Calculated properties

hybrid DFT (HSE06) gives tetragonal Na2GeN2 (space group #139) (-1.5% (100) biaxial strain) a lowest optical-branch frequency at the BZ center (negative for an imaginary mode) of 83.52 cm^-1.